RuGa/α-Ga2O3(11-20) Schottky contact
functional: r2SCAN with HSE06 band edges
remark: this method failed its lab check
electron barrier height: 0.55 eV
hole barrier height: 4.07 eV